amorphous In-Ga mixed oxide with a molar In-to-Ga ratio of 1:1, O atom (bonded to 2 In and 2 Ga; 3.99 Å from the defect) at an O vacancy (charge +2; the missing O was bonded to 4 In; nearest metals In at 2.1 Å, In at 2.2 Å, In at 2.2 Å, In at 2.2 Å and Ga at 3.4 Å) | r2SCAN (remark: not checked against measurements; a learned potential made the glass; without the cell's charged background, about 0.2 eV higher per unit of positive charge; with the core hole its sign may differ) | initial-state chemical shift of the O 1s binding energy from its mean in the defect-free film 0.28 eV | initial-state O 1s core-level binding energy shift relative to the same atom in the defect-free structure -0.19 eV
B-Lu codoped zincblende AlN with 16.7% and 16.7% of the cations replaced, respectively, zero pressure, one Al32B8Lu8N48 SQS | LDA (remark: the same calculation in HSE06 missed its lab check) | calculated band gap (counting any defect levels) 1.87 eV
hydroxylated monoclinic HfO2(-111), with 2.3 terminal OH and 2.3 bridging OH per nm², C atom (bonded to H and 2 C) of intact adsorbed 2,2,6,6-tetramethyl-3,5-heptanedione (enol), coverage 0.57 per nm² | HSE06 ΔSCF on r2SCAN+rVV10 geometries (remark: not checked against measurements; at best metastable, as a reacted form is lower) | core-level C 1s binding-energy shift (relative to C bonded to H and 2 C in gaseous Hthd) 0.24 eV
clean (111) facet of bixbyite-structured In2O3, Ta atom (in Cl4Ta; bonded to 4 Cl, and to 2 O of the surface) of reacted TaCl5 (split into Cl4Ta (on In and O) and Cl (on In)), adsorbed at a surface density of 0.56 × 10¹⁴ per cm² | r2SCAN ΔSCF on r2SCAN+rVV10 geometries (remark: its lab check passed, but had no case like this; its calibration, in a metal, may not carry over; other products may be lower; less sure for a transition metal in a compound) | Ta 4f7/2 binding energy (referenced to the vacuum level of the adsorbate-free surface, calibrated to one measured line) 31.46 eV